DFT results

[revPBE] Mn2ZnAl in #123, (110) surface, d_slab = 7.7 Å: magnetization M = 1.4 μ_B/atom